DFT results

[r²SCAN+rVV10] low-cristobalite SiO2(101) carrying 4.9 single (Q³) SiOH groups per 100 Å², reaction O-SiH(NMe2)2* + tBuOH → O-SiH(NMe2)(OtBu)* + HNMe2 (co-reactant's ligand exchange; following O-H* + SiH(NMe2)3 → O-SiH(NMe2)2* + HNMe2; the grafted Si is bonded to one O of the surface), in-plane supercell area of 1.63 nm²: Si–O interatomic distance for the new bond in the product structure = 1.65 angstrom, H–O interatomic distance for the new bond in the product structure = 0.97 angstrom